First-principles data

[phonons alone in r²SCAN, at 300 K] tetragonal Zr2N (P4_2/mnm): mean free path of electrons at 300 K in r2SCAN, with any correction for spin-orbit coupling = 5.8 nm, phonon-limited resistivity at 300 K = 27.26 μΩ cm
[the Boltzmann equation for a metal (on r²SCAN's electron-phonon coupling, with PBEsol's spin-orbit correction)] YAu2Al (P63/mmc): mean free path of electrons at 300 K in r2SCAN, with any correction for spin-orbit coupling = 5.9 nm, phonon-limited resistivity at 300 K = 30.30 μΩ cm, resistivity at 300 K of a square wire 8 nm wide in r2SCAN, with any correction for spin-orbit coupling = 40.5 μΩ cm, Drude lifetime of the electrons at 300 K in r2SCAN, with any correction for spin-orbit coupling = 8.4 fs, ratio of the highest to the lowest resistivity by direction in r2SCAN, with any correction for spin-orbit coupling = 1.77, phonon-limited resistivity at 300 K along the best direction in r2SCAN, with any correction for spin-orbit coupling = 25.89 μΩ cm
[the Boltzmann equation for a metal (on r²SCAN's electron-phonon coupling, with PBEsol's spin-orbit correction)] IrHgIn3 (Pm-3m): mean free path of electrons at 300 K in r2SCAN, with any correction for spin-orbit coupling = 9.2 nm, phonon-limited resistivity at 300 K = 60.23 μΩ cm, resistivity at 300 K of a square wire 8 nm wide in r2SCAN, with any correction for spin-orbit coupling = 104.8 μΩ cm, Drude lifetime of the electrons at 300 K in r2SCAN, with any correction for spin-orbit coupling = 12.4 fs, ratio of the highest to the lowest resistivity by direction in r2SCAN, with any correction for spin-orbit coupling = 1.00, phonon-limited resistivity at 300 K along the best direction in r2SCAN, with any correction for spin-orbit coupling = 60.23 μΩ cm
[phonons alone in r²SCAN, at 300 K] cubic In7Cd (Fm-3m): mean free path of electrons at 300 K in r2SCAN, with any correction for spin-orbit coupling = 7.0 nm, phonon-limited resistivity at 300 K in r2SCAN, with any correction for spin-orbit coupling = 12.91 μΩ cm
[phonons alone in r²SCAN, at 300 K] rhombohedral AlMg3La2 (R-3m): mean free path of electrons at 300 K in r2SCAN, with any correction for spin-orbit coupling = 4.7 nm, phonon-limited resistivity at 300 K = 39.41 μΩ cm
[phonons alone in r²SCAN, at 300 K] orthorhombic Ti2ZrO (Cmmm): mean free path of electrons at 300 K in r2SCAN, with any correction for spin-orbit coupling = 6.0 nm, phonon-limited resistivity at 300 K = 28.01 μΩ cm
[the Boltzmann equation for a metal (on r²SCAN's electron-phonon coupling, with PBEsol's spin-orbit correction)] Hf2ReZn (Fm-3m): mean free path of electrons at 300 K in r2SCAN, with any correction for spin-orbit coupling = 10.2 nm, phonon-limited resistivity at 300 K = 21.80 μΩ cm, resistivity at 300 K of a square wire 8 nm wide in r2SCAN, with any correction for spin-orbit coupling = 55.3 μΩ cm, Drude lifetime of the electrons at 300 K in r2SCAN, with any correction for spin-orbit coupling = 20.7 fs, ratio of the highest to the lowest resistivity by direction in r2SCAN, with any correction for spin-orbit coupling = 1.00, phonon-limited resistivity at 300 K along the best direction in r2SCAN, with any correction for spin-orbit coupling = 21.80 μΩ cm
[the Boltzmann equation for a metal (on r²SCAN's electron-phonon coupling, with PBEsol's spin-orbit correction)] MAX-phase Hf2GeC: mean free path of electrons at 300 K in r2SCAN, with any correction for spin-orbit coupling = 5.3 nm, phonon-limited resistivity at 300 K in r2SCAN, with any correction for spin-orbit coupling = 29.62 μΩ cm, resistivity at 300 K of a square wire 8 nm wide in r2SCAN, with any correction for spin-orbit coupling = 39.7 μΩ cm, Drude lifetime of the electrons at 300 K in r2SCAN, with any correction for spin-orbit coupling = 7.2 fs, ratio of the highest to the lowest resistivity by direction in r2SCAN, with any correction for spin-orbit coupling = 1.39, phonon-limited resistivity at 300 K along the best direction in r2SCAN, with any correction for spin-orbit coupling = 26.85 μΩ cm
[the Boltzmann equation for a metal (on r²SCAN's electron-phonon coupling, with PBEsol's spin-orbit correction)] tetragonal Au2CuSbTe4 (I-42m): mean free path of electrons at 300 K in r2SCAN, with any correction for spin-orbit coupling = 3.3 nm, phonon-limited resistivity at 300 K in r2SCAN, with any correction for spin-orbit coupling = 134.60 μΩ cm, resistivity at 300 K of a square wire 8 nm wide in r2SCAN, with any correction for spin-orbit coupling = 157.1 μΩ cm, Drude lifetime of the electrons at 300 K = 7.33 fs, ratio of the highest to the lowest resistivity by direction in r2SCAN, with any correction for spin-orbit coupling = 1.47, phonon-limited resistivity at 300 K along the best direction in r2SCAN, with any correction for spin-orbit coupling = 120.30 μΩ cm
[the Boltzmann equation for a metal (on r²SCAN's electron-phonon coupling, with PBEsol's spin-orbit correction)] tetragonal In2AuY (I4/mmm): mean free path of electrons at 300 K in r2SCAN, with any correction for spin-orbit coupling = 9.0 nm, phonon-limited resistivity at 300 K in r2SCAN, with any correction for spin-orbit coupling = 20.43 μΩ cm, resistivity at 300 K of a square wire 8 nm wide in r2SCAN, with any correction for spin-orbit coupling = 34.3 μΩ cm, Drude lifetime of the electrons at 300 K in r2SCAN, with any correction for spin-orbit coupling = 9.9 fs, ratio of the highest to the lowest resistivity by direction = 1.90, phonon-limited resistivity at 300 K along the best direction = 17.21 μΩ cm
[phonons alone in r²SCAN, at 300 K] DyNi2Ga (Pmma): mean free path of electrons at 300 K in r2SCAN, with any correction for spin-orbit coupling = 9.2 nm, phonon-limited resistivity at 300 K = 15.89 μΩ cm
[the Boltzmann equation for a metal (on r²SCAN's electron-phonon coupling, with PBEsol's spin-orbit correction)] TaMoN (P4/nmm): mean free path of electrons at 300 K in r2SCAN, with any correction for spin-orbit coupling = 16.1 nm, phonon-limited resistivity at 300 K = 12.50 μΩ cm, resistivity at 300 K of a square wire 8 nm wide in r2SCAN, with any correction for spin-orbit coupling = 24.9 μΩ cm, Drude lifetime of the electrons at 300 K in r2SCAN, with any correction for spin-orbit coupling = 13.5 fs, ratio of the highest to the lowest resistivity by direction in r2SCAN, with any correction for spin-orbit coupling = 7.72, phonon-limited resistivity at 300 K along the best direction in r2SCAN, with any correction for spin-orbit coupling = 8.87 μΩ cm
[the Boltzmann equation for a metal (on r²SCAN's electron-phonon coupling, with PBEsol's spin-orbit correction)] cubic W3V (Fm-3m): mean free path of electrons at 300 K in r2SCAN, with any correction for spin-orbit coupling = 21.8 nm, phonon-limited resistivity at 300 K in r2SCAN, with any correction for spin-orbit coupling = 5.12 μΩ cm, resistivity at 300 K of a square wire 8 nm wide in r2SCAN, with any correction for spin-orbit coupling = 20.1 μΩ cm, Drude lifetime of the electrons at 300 K in r2SCAN, with any correction for spin-orbit coupling = 23.3 fs, ratio of the highest to the lowest resistivity by direction in r2SCAN, with any correction for spin-orbit coupling = 1.00, phonon-limited resistivity at 300 K along the best direction in r2SCAN, with any correction for spin-orbit coupling = 5.12 μΩ cm
[phonons alone in r²SCAN, at 300 K] CaCuIn5 (P4/mmm): mean free path of electrons at 300 K in r2SCAN, with any correction for spin-orbit coupling = 7.9 nm, phonon-limited resistivity at 300 K = 15.85 μΩ cm
[the Boltzmann equation for a metal (on r²SCAN's electron-phonon coupling, with PBEsol's spin-orbit correction)] orthorhombic Bi4ThY3 (Cmmm): mean free path of electrons at 300 K in r2SCAN, with any correction for spin-orbit coupling = 11.5 nm, phonon-limited resistivity at 300 K in r2SCAN, with any correction for spin-orbit coupling = 26.32 μΩ cm, resistivity at 300 K of a square wire 8 nm wide in r2SCAN, with any correction for spin-orbit coupling = 46.8 μΩ cm, Drude lifetime of the electrons at 300 K = 17.8 fs, ratio of the highest to the lowest resistivity by direction in r2SCAN, with any correction for spin-orbit coupling = 1.06, phonon-limited resistivity at 300 K along the best direction in r2SCAN, with any correction for spin-orbit coupling = 25.60 μΩ cm
[the Boltzmann equation for a metal (on r²SCAN's electron-phonon coupling, with PBEsol's spin-orbit correction)] hexagonal Sc2SbTe (P6_3/mmc): mean free path of electrons at 300 K in r2SCAN, with any correction for spin-orbit coupling = 6.1 nm, phonon-limited resistivity at 300 K = 34.37 μΩ cm, resistivity at 300 K of a square wire 8 nm wide in r2SCAN, with any correction for spin-orbit coupling = 41.7 μΩ cm, Drude lifetime of the electrons at 300 K in r2SCAN, with any correction for spin-orbit coupling = 14.1 fs, ratio of the highest to the lowest resistivity by direction in r2SCAN, with any correction for spin-orbit coupling = 2.71, phonon-limited resistivity at 300 K along the best direction in r2SCAN, with any correction for spin-orbit coupling = 27.13 μΩ cm
[phonons alone in r²SCAN, at 300 K] hexagonal Zr4AlN3 (P6_3/mmc): mean free path of electrons at 300 K in r2SCAN, with any correction for spin-orbit coupling = 5.1 nm, phonon-limited resistivity at 300 K = 63.56 μΩ cm
[phonons alone in r²SCAN, at 300 K] G-phase Ni16Mg6Ge7: mean free path of electrons at 300 K in r2SCAN, with any correction for spin-orbit coupling = 3.8 nm, phonon-limited resistivity at 300 K = 63.46 μΩ cm
[phonons alone in r²SCAN, at 300 K] Mg2Ga (P-62c): mean free path of electrons at 300 K in r2SCAN, with any correction for spin-orbit coupling = 7.1 nm, phonon-limited resistivity at 300 K in r2SCAN, with any correction for spin-orbit coupling = 31.48 μΩ cm
[the Boltzmann equation for a metal (on r²SCAN's electron-phonon coupling, with PBEsol's spin-orbit correction)] B19 AuCd (Pmma): mean free path of electrons at 300 K in r2SCAN, with any correction for spin-orbit coupling = 10.3 nm, phonon-limited resistivity at 300 K in r2SCAN, with any correction for spin-orbit coupling = 9.78 μΩ cm, resistivity at 300 K of a square wire 8 nm wide in r2SCAN, with any correction for spin-orbit coupling = 20.1 μΩ cm, Drude lifetime of the electrons at 300 K in r2SCAN, with any correction for spin-orbit coupling = 6.7 fs, ratio of the highest to the lowest resistivity by direction = 1.23, phonon-limited resistivity at 300 K along the best direction = 8.58 μΩ cm
[phonons alone in r²SCAN, at 300 K] orthorhombic ZrY2N2 (Immm): mean free path of electrons at 300 K in r2SCAN, with any correction for spin-orbit coupling = 3.9 nm, phonon-limited resistivity at 300 K in r2SCAN, with any correction for spin-orbit coupling = 38.29 μΩ cm
[phonons alone in r²SCAN, at 300 K] orthorhombic GaCu2Ca2 (Immm): mean free path of electrons at 300 K in r2SCAN, with any correction for spin-orbit coupling = 8.9 nm, phonon-limited resistivity at 300 K in r2SCAN, with any correction for spin-orbit coupling = 19.28 μΩ cm
[the Boltzmann equation for a metal (on r²SCAN's electron-phonon coupling, with PBEsol's spin-orbit correction)] Y5Ag2Bi (I4/mcm): mean free path of electrons at 300 K in r2SCAN, with any correction for spin-orbit coupling = 2.3 nm, phonon-limited resistivity at 300 K in r2SCAN, with any correction for spin-orbit coupling = 134.40 μΩ cm, resistivity at 300 K of a square wire 8 nm wide in r2SCAN, with any correction for spin-orbit coupling = 117.8 μΩ cm, Drude lifetime of the electrons at 300 K = 8.8 fs, ratio of the highest to the lowest resistivity by direction in r2SCAN, with any correction for spin-orbit coupling = 1.66, phonon-limited resistivity at 300 K along the best direction in r2SCAN, with any correction for spin-orbit coupling = 98.69 μΩ cm
[the Boltzmann equation for a metal (on r²SCAN's electron-phonon coupling, with PBEsol's spin-orbit correction)] tetragonal Ta5Ge3 (I4/mcm): mean free path of electrons at 300 K in r2SCAN, with any correction for spin-orbit coupling = 4.6 nm, phonon-limited resistivity at 300 K = 41.74 μΩ cm, resistivity at 300 K of a square wire 8 nm wide in r2SCAN, with any correction for spin-orbit coupling = 55.1 μΩ cm, Drude lifetime of the electrons at 300 K in r2SCAN, with any correction for spin-orbit coupling = 9.1 fs, ratio of the highest to the lowest resistivity by direction in r2SCAN, with any correction for spin-orbit coupling = 1.21, phonon-limited resistivity at 300 K along the best direction in r2SCAN, with any correction for spin-orbit coupling = 39.34 μΩ cm [experimental value: resistivity 159.9 μΩ cm (α, 298 K)]